Relaxed structures from a DFT study of these cases:
- a Si dangling bond (backed by two Si and one O) with added H near the interface of Al-doped HfO2/SiO2 on Si(001)
- a Si dangling bond (backed by two Si and one O) near the interface of Al-doped HfO2/SiO2 on Si(001)

They can include metastable forms and reference structures, such as a clean host or a free molecule. Learned potentials proposed many of the starting structures, and made any amorphous part.

A periodic cell (Al4H5Hf30O130Si122, charge -1), relaxed in HSE06:
291
Lattice="10.8885 0 0 0 10.8885 0 1.0586 -0.7859 38.2747" pbc="T T T"
O 2.999 2.784 0.119
Si 9.411 9.179 0.302
Si 1.978 1.549 0.42
Si 9.968 4.234 0.484
Si 1.227 6.465 0.548
Si 6.461 0.751 0.592
Si 7.271 6.917 0.57
Si 4.107 3.835 0.68
Si 4.823 9.924 0.665
Si 0.25 2.608 1.685
Si 0.116 8.113 1.74
Si 8.328 10.764 1.7
Si 5.701 8.111 1.841
Si 3.014 10.849 1.804
Si 5.636 2.564 1.877
Si 2.87 5.395 1.871
Si 8.423 5.354 1.853
Si 9.728 1.265 3.014
Si 1.566 9.459 3.039
Si 7.025 3.98 3.146
Si 1.565 3.934 3.194
Si 4.282 6.763 3.154
Si 9.725 6.762 3.209
Si 7.076 9.421 3.215
Si 4.242 1.307 3.298
Si 0.185 10.796 4.382
Si 5.678 -0.082 4.524
Si 8.415 2.632 4.466
Si 0.22 5.366 4.494
Si 5.635 5.352 4.487
Si 2.916 8.133 4.481
Si 8.384 8.079 4.596
Si 2.8 2.554 4.659
Si 7.036 1.302 5.848
Si 4.26 3.991 5.833
Si 1.584 6.736 5.839
Si 9.776 9.479 5.845
Si 9.726 4.04 5.852
Si 6.984 6.706 5.886
Si 4.311 9.45 5.869
Si 1.348 1.087 6.063
H 0.39 0.115 7.055
Si 2.994 -0.087 7.248
Si 8.404 -0.05 7.182
Si 5.665 2.677 7.186
Si 11.064 2.728 7.244
Si 2.964 5.398 7.188
Si 8.368 5.375 7.23
Si 0.229 8.104 7.188
Si 5.648 8.088 7.23
Si 1.562 9.467 8.549
Si 7.028 9.496 8.54
Si 4.334 1.317 8.575
Si 9.74 1.299 8.552
Si 7.007 4.011 8.579
Si 1.594 4.067 8.552
Si 4.282 6.74 8.588
Si 9.752 6.76 8.568
Si 11.081 -0.072 9.902
Si 5.693 -0.038 9.935
Si 8.356 2.624 9.911
Si 2.936 2.682 9.906
Si 5.649 5.38 9.926
Si 11.138 5.41 9.924
Si 2.901 8.103 9.912
Si 8.375 8.143 9.909
Si 1.56 1.292 11.227
Si 9.753 3.999 11.189
Si 6.997 6.787 11.247
Si 4.286 9.472 11.217
Si 4.296 4.023 11.299
Si 1.581 6.773 11.329
Si 9.708 9.503 11.315
Si 7.034 1.306 11.35
Si 8.427 5.404 12.485
Si 2.957 -0.037 12.559
Si 11.061 2.618 12.571
Si 5.594 8.133 12.614
Si 5.661 2.679 12.679
Si 2.969 5.409 12.664
Si 11.075 8.147 12.658
Si 8.36 -0.059 12.758
Si 1.553 3.995 13.866
Si 7.058 4.142 13.895
Si 9.696 6.743 13.944
Si 1.587 9.531 13.945
Si 4.289 1.285 13.999
Si 9.739 1.331 14.1
Si 4.307 6.762 14.084
Si 6.914 9.456 14.057
Si 7.887 7.634 15.136
Si 2.739 2.521 15.222
Si 10.887 5.13 15.166
Si 6.229 5.912 15.195
Si 0.591 0.265 15.318
Si 8.587 3.048 15.263
Si 3.04 8.327 15.326
Si 5.265 10.538 15.402
O 9.76 4.09 15.729
O 1.644 1.424 15.772
O 4.158 9.407 15.827
H 3.354 3.184 16.399
O 0.8 5.641 16.488
H 8.235 7.955 16.539
O 7.798 2.685 16.655
O 2.267 7.794 16.676
O 5.689 0.277 16.843
O 6.13 5.441 16.773
O 11.144 10.454 16.768
Si 1.182 6.872 17.435
O 9.694 1.432 17.837
O 10.709 7.653 17.812
Si 10.505 0.089 18.138
Si 8.281 2.152 18.094
O 4.035 5.157 18.235
Si 5.585 5.601 18.263
Si 5.995 0.117 18.421
O 7.191 1.165 18.71
O 6.532 9.52 18.725
O 9.526 9.821 18.688
O 1.772 6.311 18.828
O 5.715 7.103 18.825
O 8.284 7.582 18.983
Si 9.751 8.242 18.955
O 8.524 3.287 19.223
O 6.341 4.647 19.315
O 0.658 0.421 19.352
O 4.79 0.461 19.431
Si 2.91 5.315 19.369
Si 6.809 8.115 19.434
O 2.268 3.857 19.711
Si 7.552 4.11 20.205
O 10.438 8.084 20.411
O 3.562 5.927 20.721
O 8.477 5.316 20.806
Si 11.133 0.765 20.876
O 9.505 0.991 20.965
O 6.743 8.18 21.049
Si 2.244 3.111 21.14
O 6.822 0.218 21.328
O 0.937 2.151 21.34
Hf 4.833 0.723 21.391
O 3.556 2.26 21.444
O 6.906 3.259 21.443
Si 8.286 0.465 21.858
O 0.612 10.418 21.86
Si 9.075 5.684 22.246
O 1.88 7.912 22.202
Hf 10.86 8.591 22.218
O 3.821 10.187 22.215
O 2.077 4.291 22.272
O 10.626 5.431 22.53
Hf 2.957 6.33 22.523
Al 7.591 8.48 22.491
O 8.812 9.868 22.517
O 8.944 7.301 22.645
O 8.105 1.335 23.238
O 8.151 4.81 23.288
O 5.279 1.545 23.403
Hf 6.784 2.957 23.4
O 4.169 7.56 23.51
Al 0.824 4.449 23.574
Hf 2.885 9.347 23.66
O 6.931 8.886 24.077
O 0.764 8.786 24.248
O 5.132 3.835 24.339
O 1.869 5.77 24.283
O 10.381 3.761 24.606
Hf 8.518 -0.289 24.683
O 2.682 0.364 24.676
O 10.28 0.588 24.684
O 2.004 3.183 24.672
Hf 3.844 2.148 24.781
Hf 5.536 7.846 25.242
Hf 8.731 5.039 25.257
O 6.917 6.123 25.305
O 7.515 3.368 25.382
O 3.942 9.207 25.435
Hf 11.209 2.081 25.467
O 10.168 6.275 25.8
O 7.577 0.799 25.901
O 4.29 6.202 25.927
Hf 11.013 8.124 26.031
O 9.276 9.272 26.037
Hf 2.465 5.16 26.088
Hf 5.701 4.685 26.157
O 4.449 1.243 26.477
O 3.854 3.713 26.63
Hf 2.983 -0.26 26.728
O 1.611 1.439 26.867
O 1.526 6.75 27.016
O 6.253 8.435 27.023
O 1.431 9.285 27.126
Hf 8.064 2.207 27.208
O 10.078 2.195 27.193
O 0.951 4.235 27.153
O 8.661 4.598 27.357
O 6.249 3.197 27.596
O 6.096 5.801 27.92
O 10.013 7.655 27.887
Hf 10.404 5.625 28.012
Hf 8.727 9.249 28.052
O 3.82 9.042 28.236
Hf 4.428 2.337 28.345
O 7.937 0.323 28.36
Hf 0.979 2.574 28.521
O 3.092 0.72 28.623
Hf 5.603 7.636 28.743
Hf 2.027 7.938 28.668
O 3.604 6.572 29.03
O 2.775 3.356 29.117
O 10.217 9.989 29.074
Hf 7.095 4.663 29.206
O 7.635 8.217 29.341
O 7.947 2.777 29.441
O 5.418 0.891 29.512
O 10.824 4.054 29.485
O 11.653 6.537 29.608
O 5.21 3.845 29.834
O 8.909 5.729 29.77
Hf 3.851 -0.607 29.945
Hf 7.399 1.023 30.109
O 1.867 9.433 30.14
Hf 3.598 4.984 30.239
O 0.838 1.495 30.315
O 6.451 6.278 30.451
O 5.05 8.644 30.49
Al 8.079 7.064 30.746
Hf 10.948 -0.437 30.781
Hf 10.933 5.321 31.061
O 8.912 0.156 31.162
O 1.97 4.817 31.46
O 3.817 -0.109 31.831
O 4.037 6.118 31.823
O 6.554 0.275 31.85
Al 1.216 2.185 31.936
O 9.472 6.6 32.034
O 7.483 8.22 32.009
O 10.104 9.139 32.23
Hf 5.434 7.592 32.284
O 10.875 3.452 32.375
O 0.924 7.027 32.529
O 11.457 0.647 32.648
Si 5.145 -0.019 32.704
O 2.761 2.458 32.652
Hf 7.962 9.993 32.777
Si 10.38 7.679 32.905
O 7.281 3.437 33.162
O 6.271 6.028 33.228
Hf 2.556 6.005 33.274
O 5.683 9.448 33.265
O 3.528 7.98 33.376
O 5.115 1.371 33.493
O 9.162 1.419 33.617
O 4.689 3.906 33.552
Si 3.942 2.467 33.736
Si 6.19 4.538 33.78
Si 10.95 3.707 34.047
Si 10.68 0.928 34.055
Si 8.293 2.717 34.234
O 1.059 4.908 34.217
O 10.105 7.964 34.492
O 9.421 3.845 34.579
O 3.5 -0.462 34.681
O 7.615 -0.471 34.69
O 11.415 2.243 34.651
Si 3.204 8.841 34.731
O 10.655 -0.369 34.984
O 3.47 5.852 35.013
O 1.615 8.625 34.959
O 3.502 2.087 35.255
O 6.617 4.558 35.319
O 7.497 2.038 35.444
Si 11.011 8.985 35.443
Si 7.082 0.512 35.871
Si 3.882 0.619 35.875
O 4.016 8.2 35.959
O 5.474 0.458 36.146
Si 3.904 6.621 36.35
Si 6.383 4.946 36.852
O 5.328 6.156 36.928
O 10.862 8.87 37.025
O 2.912 0.23 37.117
O 7.842 0.217 37.256
H 10.365 2.893 37.547
O 7.767 5.423 37.485
O 2.816 6.472 37.505
H 5.603 8.826 37.523
O 5.843 3.644 37.599
O 1.245 4.556 38.243
O 9.38 7.23 38.258

A periodic cell (Al4H5Hf30O130Si122, net moment 1 μB), relaxed in HSE06:
291
Lattice="10.8885 0 0 0 10.8885 0 1.0586 -0.7859 38.2747" pbc="T T T"
O 3.002 2.782 0.144
Si 9.43 9.171 0.284
Si 1.99 1.534 0.402
Si 9.979 4.227 0.476
Si 1.248 6.473 0.538
Si 6.486 0.746 0.576
Si 7.281 6.907 0.556
Si 4.126 3.831 0.66
Si 4.84 9.917 0.658
Si 0.254 2.579 1.663
Si 0.128 8.112 1.739
Si 8.355 10.755 1.687
Si 8.435 5.349 1.844
Si 2.898 5.402 1.847
Si 5.72 8.105 1.831
Si 3.022 10.836 1.792
Si 5.665 2.567 1.852
Si 9.743 1.254 3.029
Si 1.577 9.454 3.05
Si 1.565 3.938 3.133
Si 7.043 3.975 3.139
Si 4.301 6.762 3.141
Si 9.743 6.748 3.202
Si 7.106 9.414 3.194
Si 4.291 1.281 3.255
Si 0.221 -0.078 4.426
Si 8.419 2.62 4.463
Si 0.224 5.324 4.472
Si 5.667 5.365 4.473
Si 2.925 8.117 4.464
Si 5.71 10.788 4.506
Si 2.921 2.65 4.553
Si 8.404 8.072 4.582
Si 7.046 1.29 5.845
Si 1.593 6.693 5.791
Si 4.316 9.447 5.831
Si 1.54 1.275 5.859
Si 4.309 4.022 5.853
Si 9.739 4.001 5.854
Si 7.007 6.713 5.886
Si 9.781 9.471 5.851
Si 0.217 8.021 7.13
Si 8.396 -0.072 7.194
Si 2.988 -0.05 7.161
Si 0.204 2.653 7.222
Si 5.67 2.657 7.193
Si 2.954 5.388 7.19
Si 8.378 5.359 7.23
Si 5.638 8.086 7.222
Si 1.828 9.189 8.31
Si 1.585 4.039 8.543
Si 7.012 9.482 8.545
Si 4.303 1.316 8.571
Si 9.657 1.352 8.559
Si 6.991 4.019 8.582
Si 4.302 6.709 8.58
Si 9.739 6.753 8.58
H 0.77 10.043 9.227
Si 5.673 -0.039 9.924
Si 2.924 2.684 9.911
Si 8.319 2.661 9.931
Si 5.648 5.366 9.93
Si 11.125 5.394 9.913
Si 2.967 8.043 9.935
Si 8.352 8.137 9.914
Si 10.811 0.156 10.152
Si 9.742 4.005 11.206
Si 4.278 9.483 11.227
Si 1.56 1.342 11.285
Si 4.276 4.03 11.305
Si 1.551 6.774 11.319
Si 6.978 6.784 11.258
Si 7.006 1.308 11.351
Si 9.597 9.493 11.397
Si 8.407 5.41 12.496
Si 2.933 -0.045 12.572
Si 11.039 2.644 12.613
Si 5.577 8.137 12.624
Si 5.634 2.683 12.68
Si 2.945 5.422 12.666
Si 11.048 8.152 12.66
Si 8.285 -0.049 12.814
Si 1.531 4.028 13.892
Si 7.032 4.144 13.897
Si 4.264 1.29 14.003
Si 9.669 6.752 13.956
Si 1.554 9.531 13.952
Si 9.706 1.338 14.117
Si 4.283 6.773 14.089
Si 6.856 9.459 14.1
Si 2.717 2.533 15.228
Si 10.86 5.148 15.192
Si 6.201 5.912 15.203
Si 7.857 7.638 15.15
Si 0.559 0.269 15.327
Si 8.555 3.054 15.276
Si 3.001 8.326 15.339
Si 5.214 10.546 15.432
O 9.728 4.1 15.721
O 1.614 1.435 15.751
O 4.094 9.426 15.841
H 3.34 3.179 16.409
O 0.763 5.635 16.52
H 8.214 7.948 16.551
O 7.766 2.69 16.658
O 2.231 7.78 16.673
O 6.096 5.434 16.769
O 11.127 10.457 16.77
O 5.646 0.295 16.855
Si 1.151 6.872 17.461
O 9.671 1.436 17.816
O 10.681 7.661 17.814
Si 10.479 0.094 18.143
Si 8.261 2.154 18.099
O 4.008 5.158 18.231
Si 5.558 5.599 18.269
Si 5.967 0.123 18.436
O 7.175 1.16 18.706
O 6.497 9.519 18.71
O 9.493 9.826 18.675
O 1.755 6.319 18.846
O 5.69 7.106 18.812
O 8.255 7.588 18.969
Si 9.72 8.25 18.96
O 8.506 3.292 19.218
O 0.633 0.424 19.349
O 6.324 4.647 19.309
O 4.764 0.473 19.438
Si 2.893 5.313 19.379
Si 6.781 8.118 19.43
O 2.246 3.856 19.709
Si 7.534 4.113 20.207
O 10.409 8.092 20.409
O 3.557 5.921 20.723
O 8.459 5.321 20.801
Si 11.111 0.766 20.878
O 9.484 0.99 20.956
O 6.722 8.185 21.042
Si 2.223 3.111 21.142
O 6.805 0.217 21.32
O 0.915 2.152 21.337
Hf 4.815 0.73 21.406
O 3.535 2.263 21.446
O 6.89 3.26 21.439
Si 8.266 0.465 21.855
O 11.482 10.417 21.856
Si 9.057 5.689 22.244
O 1.863 7.912 22.193
Hf 10.843 8.59 22.221
O 3.804 10.188 22.212
O 2.054 4.294 22.269
O 10.609 5.443 22.528
Hf 2.941 6.335 22.524
Al 7.571 8.484 22.487
O 8.794 9.869 22.513
O 8.922 7.305 22.64
O 8.089 1.335 23.235
O 8.137 4.81 23.284
O 5.267 1.548 23.4
Hf 6.774 2.961 23.401
O 4.151 7.564 23.507
Al 0.805 4.46 23.571
Hf 2.869 9.35 23.661
O 6.914 8.888 24.073
O 0.751 8.788 24.242
O 5.123 3.836 24.338
O 1.854 5.777 24.279
O 10.37 3.762 24.602
Hf 8.51 -0.288 24.681
O 2.671 0.369 24.674
O 10.269 0.591 24.677
O 1.998 3.195 24.678
Hf 3.833 2.152 24.785
Hf 5.523 7.848 25.238
Hf 8.719 5.042 25.255
O 6.907 6.125 25.302
O 7.507 3.369 25.38
O 3.928 9.208 25.431
Hf 11.201 2.082 25.463
O 10.16 6.273 25.801
O 7.57 0.8 25.899
O 4.279 6.199 25.922
Hf 11.007 8.121 26.029
O 9.27 9.271 26.034
Hf 2.456 5.155 26.081
Hf 5.691 4.688 26.156
O 4.442 1.242 26.477
O 3.847 3.71 26.629
Hf 2.975 -0.258 26.726
O 1.604 1.439 26.863
O 1.518 6.746 27.014
O 6.238 8.437 27.017
O 1.425 9.284 27.121
Hf 8.059 2.209 27.203
O 10.072 2.194 27.189
O 0.945 4.233 27.154
O 8.655 4.599 27.355
O 6.243 3.198 27.595
O 6.09 5.802 27.919
O 10.016 7.657 27.888
Hf 10.4 5.623 28.007
Hf 8.729 9.252 28.049
O 3.811 9.043 28.234
Hf 4.424 2.337 28.342
O 7.937 0.322 28.357
Hf 0.975 2.57 28.516
O 3.085 0.721 28.623
Hf 5.596 7.637 28.735
Hf 2.02 7.937 28.662
O 3.599 6.575 29.027
O 2.769 3.355 29.116
O 10.218 9.991 29.074
Hf 7.089 4.662 29.202
O 7.632 8.216 29.331
O 7.941 2.777 29.438
O 5.415 0.891 29.51
O 10.818 4.048 29.485
O 11.652 6.531 29.608
O 5.205 3.848 29.832
O 8.908 5.727 29.766
Hf 3.845 -0.607 29.94
Hf 7.397 1.022 30.103
O 1.864 9.431 30.141
Hf 3.59 4.983 30.228
O 0.839 1.493 30.317
O 6.45 6.283 30.45
O 5.049 8.645 30.486
Al 8.081 7.064 30.733
Hf 10.953 -0.437 30.776
Hf 10.93 5.314 31.053
O 8.912 0.154 31.161
O 1.968 4.814 31.464
O 3.818 -0.111 31.83
O 6.558 0.271 31.846
O 4.041 6.106 31.822
Al 1.226 2.181 31.933
O 9.477 6.598 32.032
O 7.49 8.219 31.998
O 10.106 9.14 32.238
Hf 5.442 7.583 32.265
O 10.884 3.443 32.382
O 0.932 7.028 32.535
Si 5.151 -0.03 32.694
O 11.471 0.642 32.652
O 2.768 2.456 32.658
Hf 7.97 9.988 32.763
Si 10.385 7.675 32.902
O 7.298 3.427 33.16
O 6.285 6.021 33.217
Hf 2.557 5.997 33.263
O 5.686 9.438 33.258
O 3.537 7.966 33.373
O 5.121 1.352 33.504
O 9.175 1.409 33.625
O 4.707 3.893 33.554
Si 3.954 2.459 33.733
Si 6.205 4.532 33.764
Si 10.963 3.7 34.05
Si 10.697 0.923 34.056
Si 8.31 2.708 34.231
O 1.07 4.902 34.228
O 10.119 7.957 34.495
O 9.433 3.837 34.588
O 3.511 -0.474 34.681
O 7.624 -0.481 34.689
O 11.425 2.237 34.663
Si 3.221 8.828 34.724
O 10.676 -0.372 34.994
O 3.48 5.838 35.013
O 1.635 8.614 34.971
O 3.518 2.082 35.259
O 6.632 4.563 35.307
O 7.507 2.035 35.446
Si 11.028 8.979 35.433
Si 7.094 0.507 35.857
Si 3.902 0.61 35.858
O 4.04 8.192 35.956
O 5.488 0.449 36.161
Si 3.917 6.614 36.336
Si 6.392 4.939 36.834
O 5.33 6.141 36.944
O 10.882 8.862 37.023
O 2.934 0.223 37.111
O 7.859 0.211 37.25
H 10.38 2.898 37.534
O 7.773 5.41 37.484
O 2.827 6.48 37.502
H 5.618 8.816 37.517
O 5.859 3.628 37.582
O 1.266 4.55 38.268
O 9.396 7.221 38.262

A periodic cell (Al4H5Hf30O130Si122, net moment 1 μB), relaxed in HSE06:
291
Lattice="10.8885 0 0 0 10.8885 0 1.0586 -0.7859 38.2747" pbc="T T T"
O 8.319 8.017 -0.003
O 2.987 2.796 0.152
Si 9.409 9.183 0.289
Si 1.974 1.55 0.41
Si 9.96 4.234 0.478
Si 1.227 6.474 0.541
Si 6.459 0.752 0.584
Si 7.263 6.915 0.562
Si 4.111 3.84 0.681
Si 4.819 9.922 0.66
Si 0.239 2.6 1.675
Si 0.109 8.117 1.735
Si 8.325 10.763 1.695
Si 8.417 5.355 1.848
Si 5.698 8.112 1.837
Si 3.004 10.845 1.794
Si 5.637 2.567 1.877
Si 2.876 5.407 1.865
Si 9.719 1.268 3.015
Si 1.565 9.453 3.038
Si 7.026 3.981 3.145
Si 1.537 3.956 3.17
Si 4.281 6.771 3.154
Si 9.72 6.764 3.204
Si 7.071 9.424 3.211
Si 4.255 1.281 3.282
Si 0.188 -0.088 4.381
Si 5.682 -0.088 4.537
Si 8.41 2.633 4.465
Si 0.211 5.376 4.501
Si 5.646 5.367 4.479
Si 2.913 8.133 4.48
Si 2.884 2.647 4.591
Si 8.377 8.078 4.589
Si 9.72 4.036 5.849
Si 1.581 6.745 5.84
Si 9.768 9.478 5.84
Si 1.448 1.184 5.945
Si 7.039 1.305 5.851
Si 4.29 4.028 5.867
Si 6.987 6.712 5.892
Si 4.304 9.447 5.869
H 0.519 0.314 6.983
Si 2.981 -0.084 7.245
Si 8.406 -0.045 7.19
Si 5.672 2.673 7.2
Si 11.064 2.723 7.244
Si 2.954 5.413 7.201
Si 8.37 5.375 7.237
Si 0.227 8.112 7.195
Si 5.645 8.093 7.238
Si 7.031 9.496 8.547
Si 4.321 1.325 8.581
Si 9.725 1.316 8.575
Si 7.006 4.018 8.589
Si 1.6 4.062 8.559
Si 4.283 6.745 8.599
Si 9.747 6.767 8.573
Si 1.572 9.457 8.57
Si 11.081 -0.066 9.911
Si 5.688 -0.038 9.933
Si 8.349 2.639 9.933
Si 2.937 2.686 9.922
Si 5.648 5.384 9.938
Si 11.132 5.411 9.922
Si 2.91 8.103 9.932
Si 8.371 8.143 9.919
Si 1.561 1.296 11.237
Si 9.756 4.005 11.203
Si 4.288 9.479 11.23
Si 4.297 4.028 11.31
Si 1.576 6.771 11.334
Si 6.995 6.789 11.259
Si 9.704 9.503 11.32
Si 7.028 1.305 11.356
Si 8.426 5.409 12.496
Si 2.957 -0.032 12.57
Si 11.06 2.619 12.581
Si 5.594 8.136 12.624
Si 5.661 2.682 12.688
Si 2.968 5.413 12.672
Si 11.073 8.149 12.664
Si 8.357 -0.057 12.765
Si 1.553 3.998 13.871
Si 7.059 4.143 13.903
Si 4.291 1.289 14.008
Si 9.695 6.746 13.954
Si 1.586 9.531 13.95
Si 9.737 1.333 14.108
Si 4.305 6.766 14.091
Si 6.913 9.458 14.066
Si 7.884 7.635 15.146
Si 2.741 2.527 15.231
Si 10.89 5.134 15.175
Si 6.225 5.912 15.205
Si 0.588 0.264 15.326
Si 8.585 3.049 15.276
Si 3.036 8.328 15.337
Si 5.266 10.543 15.415
O 9.761 4.093 15.723
O 1.642 1.427 15.761
O 4.157 9.409 15.819
H 3.353 3.191 16.407
O 0.812 5.644 16.483
H 8.236 7.959 16.545
O 7.797 2.686 16.66
O 2.263 7.797 16.679
O 5.688 0.284 16.846
O 6.119 5.436 16.771
O 11.15 10.451 16.768
Si 1.181 6.872 17.446
O 9.696 1.428 17.819
O 10.702 7.646 17.806
Si 10.503 0.085 18.142
Si 8.286 2.146 18.101
O 4.031 5.147 18.233
Si 5.579 5.592 18.27
Si 5.995 0.113 18.43
O 7.202 1.152 18.706
O 6.52 9.509 18.709
O 9.521 9.815 18.674
O 1.775 6.309 18.831
O 5.712 7.095 18.82
O 8.279 7.579 18.969
Si 9.746 8.237 18.955
O 8.53 3.281 19.225
O 6.348 4.633 19.303
O 0.655 0.417 19.351
O 4.788 0.465 19.429
Si 2.911 5.307 19.375
Si 6.805 8.11 19.431
O 2.26 3.852 19.708
Si 7.555 4.105 20.207
O 10.435 8.08 20.406
O 3.569 5.918 20.721
O 8.475 5.316 20.801
Si 11.129 0.759 20.879
O 9.501 0.983 20.956
O 6.743 8.179 21.042
Si 2.239 3.106 21.139
O 6.82 0.213 21.319
O 0.931 2.147 21.338
Hf 4.83 0.722 21.398
O 3.551 2.256 21.437
O 6.906 3.255 21.44
Si 8.282 0.46 21.854
O 0.609 10.411 21.858
Si 9.073 5.683 22.244
O 1.879 7.907 22.196
Hf 10.859 8.583 22.22
O 3.819 10.183 22.211
O 2.073 4.287 22.269
O 10.625 5.434 22.526
Hf 2.957 6.328 22.524
Al 7.588 8.478 22.489
O 8.809 9.864 22.512
O 8.941 7.3 22.639
O 8.102 1.331 23.232
O 8.15 4.808 23.284
O 5.277 1.544 23.397
Hf 6.784 2.955 23.401
O 4.167 7.559 23.508
Al 0.821 4.451 23.571
Hf 2.884 9.345 23.66
O 6.927 8.883 24.073
O 0.762 8.781 24.243
O 5.132 3.831 24.34
O 1.868 5.77 24.279
O 10.38 3.759 24.601
Hf 8.518 -0.291 24.68
O 2.682 0.363 24.672
O 10.279 0.586 24.677
O 2.005 3.186 24.674
Hf 3.842 2.147 24.782
Hf 5.536 7.845 25.241
Hf 8.729 5.038 25.254
O 6.916 6.122 25.303
O 7.516 3.366 25.38
O 3.94 9.204 25.433
Hf 11.208 2.079 25.462
O 10.17 6.271 25.797
O 7.576 0.798 25.896
O 4.289 6.199 25.926
Hf 11.012 8.121 26.029
O 9.275 9.269 26.032
Hf 2.464 5.156 26.084
Hf 5.699 4.685 26.157
O 4.448 1.241 26.477
O 3.853 3.71 26.632
Hf 2.981 -0.261 26.724
O 1.61 1.436 26.862
O 1.522 6.744 27.017
O 6.255 8.435 27.022
O 1.431 9.281 27.123
Hf 8.064 2.205 27.203
O 10.077 2.192 27.189
O 0.951 4.231 27.153
O 8.661 4.598 27.355
O 6.249 3.196 27.596
O 6.096 5.8 27.921
O 10.01 7.651 27.883
Hf 10.405 5.621 28.005
Hf 8.722 9.243 28.045
O 3.819 9.039 28.235
Hf 4.427 2.336 28.342
O 7.937 0.319 28.355
Hf 0.978 2.569 28.514
O 3.089 0.719 28.621
Hf 5.601 7.635 28.739
Hf 2.026 7.935 28.664
O 3.602 6.571 29.03
O 2.773 3.352 29.118
O 10.211 9.981 29.074
Hf 7.093 4.659 29.206
O 7.632 8.213 29.34
O 7.945 2.773 29.44
O 5.416 0.888 29.511
O 10.822 4.049 29.483
O 11.651 6.534 29.609
O 5.208 3.845 29.834
O 8.909 5.724 29.772
Hf 3.847 -0.608 29.94
Hf 7.398 1.019 30.102
O 1.865 9.43 30.139
Hf 3.594 4.98 30.233
O 11.722 1.49 30.312
O 6.45 6.278 30.456
O 5.049 8.643 30.489
Al 8.079 7.061 30.741
Hf 10.948 -0.441 30.773
Hf 10.927 5.316 31.051
O 8.91 0.151 31.163
O 1.967 4.815 31.464
O 3.816 -0.11 31.829
O 4.037 6.109 31.825
O 6.556 0.275 31.851
Al 1.217 2.181 31.928
O 9.473 6.598 32.035
O 7.485 8.218 32.007
O 10.104 9.139 32.239
Hf 5.436 7.586 32.272
O 10.876 3.444 32.379
O 0.927 7.029 32.539
O 11.461 0.643 32.649
Si 5.147 -0.026 32.694
O 2.76 2.452 32.653
Hf 7.965 9.989 32.769
Si 10.38 7.675 32.904
O 7.285 3.431 33.166
O 6.274 6.025 33.231
Hf 2.552 5.997 33.266
O 5.679 9.442 33.262
O 3.527 7.969 33.379
O 5.112 1.354 33.506
O 4.693 3.896 33.549
O 9.164 1.41 33.623
Si 3.943 2.46 33.73
Si 6.191 4.534 33.772
Si 10.954 3.701 34.047
Si 10.687 0.924 34.053
Si 8.3 2.71 34.232
O 1.063 4.901 34.226
O 10.109 7.959 34.497
O 9.424 3.838 34.586
O 3.495 -0.472 34.689
O 7.614 -0.478 34.696
O 11.415 2.238 34.661
Si 3.209 8.829 34.73
O 10.666 -0.371 34.99
O 3.47 5.838 35.018
O 1.624 8.612 34.986
O 3.504 2.086 35.256
O 6.605 4.556 35.319
O 7.499 2.038 35.448
Si 11.015 8.982 35.436
Si 7.08 0.512 35.861
Si 3.886 0.616 35.861
O 4.03 8.192 35.961
O 5.473 0.456 36.163
Si 3.904 6.615 36.343
Si 6.378 4.941 36.845
O 5.314 6.14 36.956
O 10.857 8.873 37.027
O 2.918 0.238 37.118
O 7.836 0.223 37.261
H 10.36 2.895 37.541
O 7.762 5.423 37.484
O 2.813 6.481 37.508
H 5.591 8.823 37.521
O 5.858 3.635 37.61
O 1.245 4.555 38.261
